DFT results

Task: estimate the PBEsol result for Ag at the Σ11 (332)[1-10] symmetric tilt grain boundary in bcc Mo (1.07 solute atoms per nm²) (remark: the same calculation in r2SCAN missed its lab check).
Answer: E_seg at the most stable site (reference: most stable site in bulk Mo, negative = bound) -0.91 eV